Calculated properties

At the HSE06 ΔSCF on r2SCAN geometries level, a Ga atom (neighbours O at 1.85, 1.87, 1.89 and 1.95 Å; nearest metal Zn at 3.12 Å; 3.78 Å from the defect) at an O vacancy (charge +2; the missing O was bonded to 3 In and 1 Ga; nearest metals In at 2.2 Å, Ga at 2.2 Å, In at 2.4 Å, In at 2.9 Å and Zn at 3.5 Å) in InGaZnO4 (amorphous) (remark: not checked against measurements; a learned potential made the glass; without the cell's charged background, about 0.2 eV higher per unit of positive charge) shows a ΔBE(Ga 2p) relative to the Ga mean in the defect-free film of 0.91 eV.
According to LDA, Y-doped wurtzite Al0.67Sc0.33N with Y on 8.33% of cation sites ((0001)-oriented film at +2% biaxial strain, single Al28Sc16Y4N48 special quasirandom structure) (remark: not checked against measurements) has an a of 3.376 Å and a lattice constant c of 4.757 Å.